First-principles data

Crystal  Case  Theory  Remark  Result
hydroxylated (0001) surface of α-quartz SiO2 with 9.7 geminal Si-OH groups per nm²  etch step (*O)2SiF2 + H2S(g) → (*O)SiF2(SH) + *OH (H2S breaking the Si-O back bond), computational cell spanning 1.44 nm² in the surface plane  r2SCAN+rVV10  not checked against measurements  pre-reaction adsorption energy (negative = favorable) -0.50 eV; ΔE (separated reactants → product) 0.38 eV
Cl-covered Si(110)  reaction SiH4(g) + Cl* → SiH3* + HCl(g) (exchange with a surface group; the two bonds swap partners) at a surface Si atom, 1.25 nm² cell  RPBE//r2SCAN+rVV10  not checked against measurements; includes the strain of a crowded layer  adsorption energy prior to reaction, negative for binding 0.08 eV; reaction energy from separated reactants to separated products 0.80 eV; pre-desorption reaction energy, from separated reactants to adsorbed products 0.86 eV; desorption energy E_des (gaseous product) -0.06 eV
(2×1) Si0.5Ge0.5(100) with one hydrogen atom chemisorbed on each atom of the surface dimers  etch step (*Si)SiF3 + HF(g) → *SiH + SiF4(g) (HF breaking the last Si-Si back bond; once the site has reacted with 2 HF), Si center with initial d(Si–F) = 1.58, 1.59, 1.59 Å and d(Si–Si) = 2.33 Å, breaking the 2.33 Å bond, cell area 1.22 nm²  rev-vdW-DF2//r2SCAN+rVV10  not checked against measurements; one random arrangement of the alloy  pre-reaction adsorption energy (negative = favorable) -0.23 eV
hydroxylated monoclinic-phase HfO2 (-111), OH site density 2.3 per nm² terminal plus 2.3 per nm² bridging  reaction O-H* + ZnEt2 → O-ZnEt* + C2H6 (first ligand exchange), cell cross-section 1.31 nm² parallel to the surface  HSE06-D3(BJ)//r2SCAN+rVV10  not checked against measurements  adsorption energy prior to reaction, negative for binding -1.62 eV; reaction energy from separated reactants to separated products -1.50 eV; energy of reaction from isolated reactants to isolated products, at the best site identified -1.83 eV; pre-desorption reaction energy, from separated reactants to adsorbed products -1.92 eV; desorption energy E_des (gaseous product) 0.42 eV
otherwise H-terminated Ge(001)-(2×1)  reaction H2S(g) → SH* + H* (dissociative adsorption) at the two atoms of one dimer (bare Ge and bare Ge), cell cross-section 2.56 nm² parallel to the surface  r2SCAN+rVV10  not checked against measurements  adsorption energy prior to reaction, negative for binding -0.67 eV; reaction energy ΔE, separated reactants → product -1.88 eV
tetragonal SrTiO3(001) exposing a bare SrO surface plane  etch step CH3Cl(g) → CH3 (on 1 O and 1 Sr) + Cl (on 2 Sr) (CH3Cl breaking its C-Cl bond), simulation cell with a 1.21 nm² cross-section parallel to the surface  ωB97M-V//r2SCAN+rVV10  not checked against measurements  pre-reaction adsorption energy, negative for a bound state -0.46 eV; ΔE_rxn (separated reactants → product) -1.94 eV
m-ZrO2(-111) fluorinated to 18.0 F per nm²  ligand transfer F* + Hacac → acac* + HF, which hands acac to a top Zr atom (originally bonded to 5 F and 3 O), simulation cell with a 1.33 nm² cross-section parallel to the surface  RPBE//r2SCAN+rVV10  not checked against measurements; the starting site has a lower form; the surface is metastable, as it has a lower form  pre-reaction adsorption energy, negative for a bound state 0.04 eV; reaction energy with the surface in its lowest-energy configuration found, separated reactants to separated products 0.77 eV
GaN (11-20) surface, otherwise clean  reaction NH3(g) + CH3* → NH2* + CH4(g) (exchange with a surface group; the molecule's H atom bonds to the surface group's C atom, and the rest of the molecule stays on the surface) at a surface Ga atom, with an H-terminated N neighbour, 1.14 nm² supercell  rev-vdW-DF2//r2SCAN+rVV10  not checked against measurements  adsorption energy prior to reaction, negative for binding -1.62 eV; reaction energy from separated reactants to separated products 0.18 eV
adsorbate-free TiN(100)  etch step *NH + HF(g) → F (on 1 Ti) + *NH-H (HF splitting its H-F bond; once the site has reacted with 1 HF), simulation cell with a 1.16 nm² cross-section parallel to the surface  rev-vdW-DF2//r2SCAN+rVV10  not checked against measurements  pre-reaction adsorption energy, negative for a bound state -1.08 eV; ΔE_rxn (separated reactants → product) -0.48 eV